Simulation summary

- rhombohedral Ni$_{3}$S$_{2}$, after r2SCAN structural relaxation: LAK average carrier speed at the Fermi level 3.70 ×10⁵ m/s